First-principles data

Pd₅InAs (space group P4/mmm) | r2SCAN meta-GGA | net magnetization 0.00 μ_B/atom